DFT results

Q: What does r²SCAN give for hexagonal Zr₅CSb₃ (space group P6₃/mcm, #193)?
A: The enthalpy of formation is -0.88 eV atom⁻¹.

Task: estimate the r²SCAN result for hexagonal Ti₅Si₃B (space group P6₃/mcm, #193).
Answer: B0 160 GPa

Q: What does r²SCAN give for tetragonal GaSiO₃(110) surface (space group I4₁/a, #88)?
A: The surface formation energy is 0.83 J/m2.

Q: What does perturbation theory (r2SCAN) give for hexagonal ScGaO₃ (space group P6₃cm, #185)?
A: The ion-clamped dielectric constant passed to AMSET is 4.2.

Task: estimate the ensemble Monte Carlo (on r2SCAN's valleys corrected by HSE06, with an input set by hand) result for stannite Cu₂ZnGeS₄ (space group I-42m, #121) (bands: hse06, direction: fastest, kelvin: 300, field: 100, length: 50, height: 0.67) (remark: with an input chosen by hand).
Answer: peak electron drift velocity 1.46 10⁷ cm/s, field strength at which the electron drift velocity rises to 90% of its maximum 28 kV/cm, percentage fall in electron velocity from its maximum on doubling the field 20 %, electron drift velocity vd at E = 100 kV/cm 1.08 10⁷ cm/s, average electron energy at 100 kV/cm 0.506 eV and transient electron drift velocity averaged over the initial 50 nm at 100 kV/cm 2.24 10⁷ cm/s

Q: What does r²SCAN give for Cu3SbSe4 (space group I-42m)?
A: The D_calc is 5.77 g/cm³, the energy relative to competing phases is -6 meV atom⁻¹, the cohesive energy is 3.28 eV atom⁻¹ and the DOS at the Fermi level is 0.25 per eV per atom.
Measurements on Cu3SbSe4 (I-42m) find a density of 6 g/cm³ (298 K, pycnometric).

Q: What does r²SCAN give for rhombohedral HoBiO₃(11-20) surface (space group R3c, #161) (remark: perhaps lowered by a distortion)?
A: The surface formation energy is 0.93 J/m2.

Task: estimate the r²SCAN result for orthorhombic K₅NbO₅ (space group Pbcm, #57).
Answer: lattice contribution to the thermal conductivity along a at room temperature (Boltzmann transport, r2SCAN functional) 1.00 W/mK, component of the lattice thermal conductivity tensor along b at room temperature (DFT-r2SCAN, BTE) 0.91 W/mK, lattice thermal conductivity κL in the c direction at room temperature from the phonon BTE with the r2SCAN functional 1.12 W/mK, phonon mean free path at 50% cumulative lattice thermal conductivity at room temperature (BTE, r2SCAN) 9.1 nm, isotopically pure average lattice thermal conductivity at room temperature (r2SCAN, BTE) 1.02 W/mK and four-phonon scattering rate of heat-carrying phonons normalized to their total rate at room temperature (Boltzmann equation, r2SCAN functional) 18.7 %

Task: estimate the r²SCAN result for tetragonal In₈S (space group I4/mmm, #139).
Answer: D_calc 6.76 g/cm³, cohesive energy 2.52 eV atom⁻¹ and DOS at the Fermi level 0.37 per eV per atom

Task: estimate the r2SCAN+rVV10 result for monoclinic Si₂SeS(001) surface (space group P2₁/m, #11).
Answer: surface formation energy 0.19 J/m2

Q: What does anisotropic Eliashberg theory in r2SCAN give for tetragonal Sc₂RhIn (space group P4/mmm, #123)?
A: The r2SCAN superconducting critical temperature from the anisotropic Eliashberg equations with any spin–orbit coupling (SOC) correction applied is 4.1 K.

Q: What does r2SCANh give for trigonal Th₂N₂S (space group P-3m1, #164)?
A: The magnetic moment per atom is 0.00 μ_B/atom.

Task: estimate the r2SCAN with independent particles and HSE06's gap, at 589 nm result for orthorhombic Sc₂TiO₅ (space group Cmc2₁, #36) (gap: HSE06, wavelength: 589, thickness: 500).
Answer: index of refraction at λ = 589 nm (if hν is below the direct bandgap) 2.06 and birefringence Δn at 589 nm for a photon energy below the direct gap 0.044

Q: What does Boltzmann equation in r2SCAN+U give for tetragonal Cu₂CdO₄ (space group I4₁/a, #88)?
A: The relative contribution of phonon coherences to the lattice thermal conductivity at room temperature (BTE, r2SCAN+U) is 4.00 %, the κ_lat anisotropy ratio (max/min) at room temperature from BTE calculations using r2SCAN with a Hubbard U correction is 1.26, the r2SCAN+U BTE phonon thermal conductivity κph in the direction of poorest heat conduction at room temperature is 8.50 W/mK, the mean relative phonon linewidth at room temperature (BTE, r2SCAN+U) is 1.50 % and the average lattice thermal conductivity at room temperature (r2SCAN+U) is 9.20 W/mK.

Q: What does HSE give for rhombohedral Ca₂InTaO₆ (space group R3, #146)?
A: The theoretical band-gap energy is 5.78 eV.

Q: What does Boltzmann equation in the hybrid HSE06, with Ba's mass set to 40 give for hexagonal Ba₃(BO₃)As (space group P6₃/mmc, #194) (temperature: 300, mass of: Ba, mass: 40.0)?
A: The relative coherence contribution to the lattice thermal conductivity at room temperature (BTE, HSE06, mass of one element modified) is 12.54 %, the Γ_4ph/Γ_total of heat-carrying modes (300 K, BTE, HSE06, modified mass for one element) is 13.8 %, the κL-weighted median phonon MFP at room temperature (HSE06 BTE, one element's atomic mass modified) is 12.3 nm, the HSE06 phonon BTE thermal conductivity in the a direction at room temperature with a modified mass for one atomic species is 2.08 W/mK, the lattice thermal conductivity along the b axis at room temperature from the Boltzmann transport equation in HSE06 with the atomic mass of one element changed is 2.08 W/mK and the HSE06 phonon thermal conductivity in the c direction at room temperature from the Boltzmann transport equation with the mass of one atomic species changed is 1.65 W/mK.

Q: What does optB86b-vdW give for rhombohedral Hf₂CN (space group R-3m, #166)?
A: The enthalpy of formation is -1.54 eV atom⁻¹.

Task: estimate the r2SCAN+rVV10 result for tetragonal Ga₂MoO₆ (space group P4₂/mnm, #136).
Answer: magnetic moment per atom 0.00 μ_B/atom

Task: estimate the Boltzmann equation in the hybrid HSE06 result for orthorhombic CaTi₂O₄ (space group Cmcm, #63) (remark: without scattering by spins).
Answer: highest-to-lowest directional ratio of lattice thermal conductivity κl at room temperature obtained by solving the BTE with HSE06 1.27, κL along the lowest-κ direction at room temperature (HSE06, BTE) 10.62 W/mK and average lattice thermal conductivity at room temperature (HSE06) 11.68 W/mK

Q: What does r2SCAN with the coupling to phonons give for tetragonal Tc₂Si (space group I4/mmm, #139)?
A: The Sommerfeld coefficient γ (r2SCAN, SOC-corrected where applicable) is 4.61 mJ/(mol K²).

Task: estimate the r²SCAN result for monoclinic Mg₂Ge₂As₃P(31-1) surface (space group C2, #5) (remark: may be polar).
Answer: surface formation energy 0.79 J/m2

Task: estimate the r²SCAN result for orthorhombic TiFe₁₄Si (space group Cmmm, #65).
Answer: maximum atomic magnetic moment μ_max 2.81 μ_B, Js 2.09 T, absolute value of the spin polarization at EF 39 % and magnetic energy difference ΔE = E_other − EFM (lowest-energy other order) 62 meV per magnetic atom

Q: What does r2SCAN, harmonic give for rhombohedral Ti₈C₂N₃ (space group R-3m, #166) (element: Ti)?
A: The RMS displacement of Ti along one axis at 298 K (r2SCAN) is 0.058 Å.

Task: estimate the r²SCAN result for Y3Rh7P4 (space group C2/m).
Answer: B0 175 GPa

Task: estimate the Boltzmann equation in r2SCAN, with Ba's mass set to 40 result for tetragonal Ba₂HfO₄ (space group I4/mmm, #139) (temperature: 300, mass of: Ba, mass: 40.0).
Answer: relative coherence contribution to the lattice thermal conductivity at room temperature (BTE, r2SCAN, one element's mass changed) 6.16 %, four-phonon contribution to the total scattering rate of heat-carrying phonons at room temperature with one element's mass modified (BTE, r2SCAN) 13.1 %, κ-weighted median phonon MFP at room temperature with mass substitution on one element (Boltzmann transport, r2SCAN meta-GGA) 24.6 nm, a-axis lattice thermal conductivity κ_lat at room temperature with mass substitution on one element (r2SCAN, phonon BTE) 6.63 W/mK, κl,b (300 K, BTE, r2SCAN, mass substitution on one element) 6.63 W/mK and c-axis lattice thermal conductivity at room temperature from the Boltzmann transport equation in r2SCAN with the atomic mass of one element altered 4.49 W/mK

Task: estimate the r²SCAN result for tetragonal Ti₂Co₃Sn₂ (space group P-4m2, #115) (remark: the magnetic order is undecided).
Answer: magnetic moment per atom 0.29 μ_B/atom

Task: estimate the GGA-PBEsol result for Zr3O (space group R-3c) (wavelength: 555, thickness: 200).
Answer: CIELAB yellow-blue coordinate b* 4, chroma √(a*² + b*²) 4, flat-surface absorptance averaged over the solar spectrum 42 %, visible light transmittance of a film 200 nm thick 0.00 %, photon-energy span of the hyperbolic band 0.00 eV and polarization contrast in reflectance at 555 nm 1 points

Task: estimate the Boltzmann equation in r2SCAN+rVV10 result for Hg2Cd2TeSe3 (space group C2).
Answer: r2SCAN Boltzmann-equation mean phonon linewidth relative to frequency at room temperature 8.48 %

Task: estimate the r2SCAN, quasi-harmonic to first order result for tetragonal Ga₂GeS (space group I-42d, #122).
Answer: average linear CTE at room temperature (r2SCAN) 8.9 ×10⁻⁶ K⁻¹, linear thermal expansivity α averaged from 300 K to 1000 K using the r2SCAN meta-GGA 9.6 ×10⁻⁶ K⁻¹, mode-averaged Grüneisen parameter at room temperature calculated with the r²SCAN functional 0.99 and isochoric temperature derivative of pressure at room temperature from r2SCAN 1.70 MPa/K

Task: estimate the Boltzmann equation in r2SCAN+U, with Sc's mass set to 88.9 result for NiMnSc2O6 (space group P21/c) (temperature: 300, mass of: Sc, mass: 88.9) (remark: without scattering by spins).
Answer: Tr(κph)/3 at room temperature from the phonon Boltzmann equation at the r2SCAN+U level, with one atomic species assigned a different mass 4.10 W/mK, maximum directional κ_lat at room temperature from the phonon BTE with r²SCAN+U force constants and an artificial mass for one element 4.49 W/mK, κ_lat along the lowest-conductivity axis (T = 300 K, BTE, r²SCAN+U, mass of one atomic species changed) 3.55 W/mK, κL,max/κL,min at room temperature with the mass of one element modified (r²SCAN+U, BTE) 1.27, r2SCAN+U BTE mean phonon thermal conductivity κph at room temperature with no isotope disorder and the mass of one element substituted 4.11 W/mK and r²SCAN+U phonon BTE thermal conductivity in the a direction at room temperature with a modified mass for one atomic species 4.26 W/mK

Q: What does HSEsol give for monoclinic Ga₂Te₃ (space group Cc, #9)?
A: The enthalpy of formation is -0.40 eV atom⁻¹.
When Ga2Te3 (α, F-43m) is measured, the formation enthalpy is -239 kJ/mol.

Q: What does phonons alone in PBEsol, with the spins held in order, at 300 K give for Cu3Au-type Sc₃In?
A: The mean free path of conduction electrons at room temperature limited by lattice vibrations alone is 6.4 nm and the intrinsic (phonon-limited) resistivity ρ at room temperature is 41.36 μΩ·cm.